DFT results

We ran harmonic transition-state theory on optB88-vdW//rev-vdW-DF2 on the elementary step CH₂CHC* + * → CHCHC* + H* on Ir(100) (remark: the same calculation in rev-vdW-DF2 missed its lab check on barriers) and found that its log₁₀ of the forward rate constant k_f (s⁻¹) at 200 °C is 7.7, its log₁₀ of the forward rate constant k_f (s⁻¹) at 300 °C is 8.6, its log₁₀ of the forward rate constant k_f (s⁻¹) at 400 °C is 9.3 and its log10 of the reverse reaction rate per site in s⁻¹ at unit coverages and 300 °C is 6.5.

When the reaction CCHCH2O* → CCHCHO* + H* on Pt(111) is calculated with harmonic transition-state theory on RPBE//rev-vdW-DF2, the log₁₀ of the forward rate constant k_f (s⁻¹) at 200 °C is 8.3, the log₁₀ of the forward rate constant k_f (s⁻¹) at 300 °C is 9.1, the log₁₀ of the forward rate constant k_f (s⁻¹) at 400 °C is 9.7 and the log10 of the reverse reaction rate per site in s⁻¹ at unit coverages and 300 °C is 2.9.

When the reaction Ru(cymene)(tmm)* → Ru(cyclo[C(CH(CH3)2)CHCHC(CH2)CHCH])(tmm)* + H* on Ru(0001) precovered with 7.5 NH per nm² (1.59 nm² cell, cymene: p-cymene, tmm: trimethylenemethane) is calculated with harmonic transition-state theory on r2SCAN+rVV10//rev-vdW-DF2 (remark: the same calculation in rev-vdW-DF2 missed its lab check on clean surfaces' barriers; the layer has a lower arrangement that the search missed; may be too fast, as any rise to the separated fragments isn't counted), the log₁₀ of the forward rate constant k_f (s⁻¹) at 200 °C is 9.4, the log₁₀ of the forward rate constant k_f (s⁻¹) at 300 °C is 9.9 and the log₁₀ of the forward rate constant k_f (s⁻¹) at 400 °C is 10.3.

When the elementary step CH₃C(CH₂)CH₃* → CH₃C(CH)CH₃* + H* at the Al/Ru-terminated (110) surface of RuAl is calculated with harmonic transition-state theory on rev-vdW-DF2 (remark: this method missed its lab check on barriers), the log₁₀ of the forward rate constant k_f (s⁻¹) at 200 °C is 10.9, the log₁₀ of the forward rate constant k_f (s⁻¹) at 300 °C is 11.3, the log₁₀ of the forward rate constant k_f (s⁻¹) at 400 °C is 11.6, the log10 of the reverse reaction rate per site in s⁻¹ at unit coverages and 300 °C is 9.2 and the log₁₀ of the surface reaction probability per collision from the gas phase at 300 °C is 0.0.

When Si₃H₈(ads) → SiH₃SiH₂SiH₂(ads) + H(ads) on Si-terminated CoSi₂(111), CO-precovered at 3.6 nm⁻² (slab cell with a surface area of 1.12 nm²) is calculated with harmonic transition-state theory on rev-vdW-DF2 (remark: this method missed its lab check on clean surfaces' barriers), the log₁₀ of the forward rate constant k_f (s⁻¹) at 200 °C is 6.0, the log₁₀ of the forward rate constant k_f (s⁻¹) at 300 °C is 7.0, the log₁₀ of the forward rate constant k_f (s⁻¹) at 400 °C is 7.7, the log10 of the reverse reaction rate per site in s⁻¹ at unit coverages and 300 °C is 3.1 and the log10 of the reactive sticking probability at 300 °C, assuming no blocking by the layer is -5.8.

When the elementary step PFO* + * → PO* + F* on Rh(100) is calculated with harmonic transition-state theory on RPBE//rev-vdW-DF2, the log₁₀ of the forward rate constant k_f (s⁻¹) at 200 °C is 3.6, the log₁₀ of the forward rate constant k_f (s⁻¹) at 300 °C is 5.3, the log₁₀ of the forward rate constant k_f (s⁻¹) at 400 °C is 6.5 and the log10 of the reverse reaction rate per site in s⁻¹ at unit coverages and 300 °C is 3.7.

When the elementary step CH₂OH* → CHOH* + H* at the Hf/N-terminated (100) surface of HfN is calculated with harmonic transition-state theory on rev-vdW-DF2 (remark: this method missed its lab check on barriers), the log₁₀ of the forward rate constant k_f (s⁻¹) at 200 °C is -2.5, the log₁₀ of the forward rate constant k_f (s⁻¹) at 300 °C is 0.2, the log₁₀ of the forward rate constant k_f (s⁻¹) at 400 °C is 2.1 and the log10 of the reverse reaction rate per site in s⁻¹ at unit coverages and 300 °C is 8.2.

We ran harmonic transition-state theory on RPBE//rev-vdW-DF2 on cyclo[C(CH₃)(SiH₃)CHCHCHCH](ads) → cyclo[C(CH₃)(SiH₂)CHCHCHCH](ads) + H(ads) on Si-terminated ZrSi₂(021), axes ordered c < a < b (remark: the reactant is unbound in this method, so this means little) and found that its log₁₀ of the forward rate constant k_f (s⁻¹) at 200 °C is 11.6, its log₁₀ of the forward rate constant k_f (s⁻¹) at 300 °C is 11.9 and its log₁₀ of the forward rate constant k_f (s⁻¹) at 400 °C is 12.1.

We ran harmonic transition-state theory on r2SCAN+rVV10//rev-vdW-DF2 on the reaction MoO2I2* + Si* → MoO2I* + SiI* on Mo(321) precovered with 5.4 Si per nm² (1.11 nm² cell) (remark: the same calculation in rev-vdW-DF2 missed its lab check on clean surfaces' barriers; it may split as it lands; may be too fast, as any rise to the separated fragments isn't counted) and found that its log10 of the forward rate constant in s⁻¹ at 200 °C, per site at unit coverages is 4.2, its log10 of the forward rate constant in s⁻¹ at 300 °C, per site at unit coverages is 5.7 and its log10 of the forward rate constant in s⁻¹ at 400 °C, per site at unit coverages is 6.7.

We ran harmonic transition-state theory on RPBE//rev-vdW-DF2 on SiHCl₃* → SiCl₃* + H* on Ni-precovered Ni/Si-terminated NiSi(111) (7.8 Ni/nm²) (slab cell with a surface area of 1.16 nm²) (remark: an adsorbed state may be short-lived; it may split as it lands; no saddle, as the path falls straight to the products; may be too fast, as any rise to the separated fragments isn't counted) and found that its log₁₀ of the forward rate constant k_f (s⁻¹) at 200 °C is 10.8, its log₁₀ of the forward rate constant k_f (s⁻¹) at 300 °C is 11.1 and its log₁₀ of the forward rate constant k_f (s⁻¹) at 400 °C is 11.3.

When the HF* to F* + H* step over Si-terminated tetragonal MoSi₂(112) pre-covered by F at 9.7 per nm² (slab cell with a surface area of 1.24 nm²) is calculated with harmonic transition-state theory on optB88-vdW//rev-vdW-DF2 (remark: the same calculation in rev-vdW-DF2 missed its lab check on clean surfaces' barriers; the surface itself rearranges; may include a further rebuilding of the surface), the log₁₀ of the forward rate constant k_f (s⁻¹) at 200 °C is 6.1, the log₁₀ of the forward rate constant k_f (s⁻¹) at 300 °C is 7.1, the log₁₀ of the forward rate constant k_f (s⁻¹) at 400 °C is 7.9, the log10 of the reverse reaction rate per site in s⁻¹ at unit coverages and 300 °C is 0.6 and the log10 of the reactive sticking probability at 300 °C, assuming no blocking by the layer is -4.6.

When Ni(CH₂CHCH₂)₂* → Ni(CH₂CHCH₂)* + CH₂CHCH₂* on Cl-precovered, Si-terminated NiSi₂(111) (7.8 Cl/nm²) (slab cell with a surface area of 1.15 nm²) is calculated with harmonic transition-state theory on RPBE//rev-vdW-DF2 (remark: it may split as it lands; the surface itself rearranges; the layer rearranges into a higher form than its reference, and a lower one may exist; may be too fast, as any rise to the separated fragments isn't counted), the log₁₀ of the forward rate constant k_f (s⁻¹) at 200 °C is -11.7, the log₁₀ of the forward rate constant k_f (s⁻¹) at 300 °C is -7.8 and the log₁₀ of the forward rate constant k_f (s⁻¹) at 400 °C is -4.9.